Cu2GeS3 (Cc): theory against experiment

### Lattice thermal conductivity at 300 K
| source | value | notes |
|---|---|---|
| experiment | 1.2 W/(m K) | thermal conductivity, polycrystal, 298 K |
| Boltzmann equation in PET-MAD, on a structure that the potential relaxed and DFT didn't, by the Boltzmann equation in a learned potential | 5.29 W/(m K) | calculated |